Computed values

Q: What does DFT (r2SCAN) give for NiFeP [P-62m]?
A: The plasma frequency ωp is 1.73 eV, the square root of the mean-square Fermi velocity is 1.73 ×10⁵ m/s, the ρ0λ product is 31.9 ×10⁻¹⁶ Ω m², the plasma frequency along the direction where it is lowest is 1.71 eV, the maximum plasma frequency is 1.78 eV and the resistivity–mean free path product along the best axis is 28.0 ×10⁻¹⁶ Ω m².

Task: estimate the DFT (r2SCAN) result for GdRh2B2C [I4/mmm].
Answer: electronic density of states at the Fermi level N(EF) 0.33 per eV per atom

Task: estimate the DFT (r2SCAN) result for InRh₅Fe₄ [P4/mmm].
Answer: bulk modulus B0 199 GPa

Q: What does DFT (r2SCAN) give for Rh₃NiY₂Ge₄ [P-4m2]?
A: The EFG Vzz (Y) is 3.50 ×10²¹ V/m², the asymmetry parameter of the electric field gradient at Y is 0.21, the EFG Vzz (Ni) is -1.69 ×10²¹ V/m², the asymmetry parameter of the electric field gradient at Ni is 0.00, the magnitude of e²qQ/h at the Ni site is 6.60 MHz and the highest nuclear quadrupole resonance frequency of nickel is 3.30 MHz.

Q: What does DFT (r2SCAN) give for Ga₂CuY₂ [C2/m]?
A: The 4p orbital population per Ga atom (occupied states) is 2.6 and the centroid of the occupied Ga 4p PDOS (EF = 0) is -1.96 eV.

Task: estimate the DFT (r2SCAN) result for Mo₂WV [Fm-3m].
Answer: Bader volume averaged over V sites 10.4 Å³, Bader volume averaged over W sites 17.4 Å³ and Bader volume averaged over Mo sites 16.3 Å³

Task: estimate the DFT (r2SCAN) result for Mg2HfO4 [Fd-3m].
Answer: rigidity modulus 71.0 GPa, elastic modulus 185 GPa, ν 0.30, density 6.07 g/cm^3, bulk modulus under hydrostatic loading 157 GPa and universal anisotropic index 0.65

Task: estimate the r2SCAN+SOC result for Ba3CeS7 [Imm2].
Answer: r2SCAN band gap with spin-orbit coupling 1.06 eV

Q: What does DFT (r2SCAN) give for TiNbNi6 [P-6m2]?
A: The optical reflectivity R at 450 nm is 66 %, the optical reflectivity R at 550 nm is 66 %, the optical reflectivity R at 633 nm is 63 % and the optical reflectivity R at 650 nm is 63 %.

Q: What does r2SCAN+rVV10 give for FeCu₂GeTe₄ [I-42m]?
A: The VB1–VB2 splitting in the spin channel of the VBM is 0.06 eV.

Task: estimate the DFT (r2SCAN) result for AlGaZnNb [I-4m2].
Answer: free-carrier plasma energy without interband screening 4.23 eV, lowest plasmon energy 16.15 eV, solar absorptance of an opaque sample 52 %, luminous transmittance T_lum for a 10 nm thin film 27 %, width of the energy range where the principal components of Re ε differ in sign 0.00 eV and average interband contribution to Im(ε) in the 800–2500 nm range 18

Task: estimate the DFT (r2SCAN) result for Al₂ZnHf₃ [P4/mmm].
Answer: 5d orbital population per Hf atom (occupied states) 3.3, centroid of the occupied Hf 5d PDOS (EF = 0) -1.99 eV, 3d orbital population per Zn atom (occupied states) 9.9, centroid of the occupied Zn 3d PDOS (EF = 0) -7.38 eV, 3p orbital population per Al atom (occupied states) 2.3 and centroid of the occupied Al 3p PDOS (EF = 0) -3.07 eV

Q: What does DFT (r2SCAN) give for Lu₂O₅C [Cmcm]?
A: The mh* along c is 1.2 mₑ, the hole effective mass along b is 2.0 mₑ and the hole effective mass along a is 4.0 mₑ.

Task: estimate the r2SCAN+U+rVV10 result for Mn₃F₈·12H₂O [P-1].
Answer: C11 40.6 GPa, C12 17.9 GPa, C13 28.3 GPa, C22 40.5 GPa, C23 29.7 GPa and C33 57.7 GPa

Task: estimate the DFT (r2SCAN) result for In₃RhLa₄ [P4/mmm].
Answer: real part of the dielectric constant at a wavelength of 633 nm -2.3 and ε″(633 nm) 22

Task: estimate the DFT (r2SCAN) result for In₄ZnAu₃La₂ [P-4m2].
Answer: Bader partial charge averaged over La sites 1.61 e, Bader partial charge averaged over Au sites -1.26 e, Bader partial charge averaged over Zn sites -0.15 e and Bader partial charge averaged over In sites 0.18 e

Task: estimate the r2SCAN+rVV10 result for K3YSc2Se6 [C2/m].
Answer: calculated smallest direct band-gap energy Eg,dir 2.47 eV

Q: What does DFT (r2SCAN) give for Al₄PtBaGe₂ [R-3m]?
A: The absorptive part of the interband relative permittivity at 3 eV is 11 and the absorptive part of the interband relative permittivity at 5 eV is 8.6.

Task: estimate the DFT (r2SCAN) result for SnPdTm [Pnma].
Answer: 5d orbital population per Tm atom (occupied states) 2.0, centroid of the occupied Tm 5d PDOS (EF = 0) -2.50 eV, 4d orbital population per Pd atom (occupied states) 9.3, centroid of the occupied Pd 4d PDOS (EF = 0) -3.48 eV, 5s orbital population per Sn atom (occupied states) 1.3 and centroid of the occupied Sn 5s PDOS (EF = 0) -7.96 eV

Q: What does DFT (r2SCAN) give for Zn₂Pd₂La [I4/mmm] (remark: metallic, and in good metals electrons carry most of the heat)?
A: The B/G ratio is 7.11, the longitudinal wave speed cL is 3.74 km/s, the vt is 1.29 km/s, the mean sound velocity vm is 1.46 km/s, the θD is 162 K and the amorphous limit of the lattice thermal conductivity is 0.49 W/m-K.

Task: estimate the DFT (r2SCAN) result for Y₂LaGe₄ [Immm].
Answer: C_abs/V of a small sphere in water (400–700 nm) 14 μm²/μm³ and C_abs/V of a small sphere in water (700–1350 nm) 6.1 μm²/μm³

Task: estimate the DFT (r2SCAN) result for Ga₂NbTi₂ [P4/mbm].
Answer: 3d orbital population per Ti atom (occupied states) 2.9, centroid of the occupied Ti 3d PDOS (EF = 0) -1.24 eV, 4d orbital population per Nb atom (occupied states) 4.3, centroid of the occupied Nb 4d PDOS (EF = 0) -1.37 eV, 4s orbital population per Ga atom (occupied states) 1.1 and centroid of the occupied Ga 4s PDOS (EF = 0) -6.69 eV

Task: estimate the DFT (r2SCAN) result for AlNiV [Cmcm] (remark: metallic, and in good metals electrons carry most of the heat).
Answer: B/G ratio 2.05, longitudinal wave speed cL 6.51 km/s, vt 3.54 km/s, mean sound velocity vm 3.95 km/s, θD 508 K and amorphous limit of the lattice thermal conductivity 1.4 W/m-K

Q: What does r2SCAN+U+rVV10 give for AuNiCs₂O₄ [Fdd2]?
A: The abs(m_spin) on Ni (SOC) is 0.79 μ_B.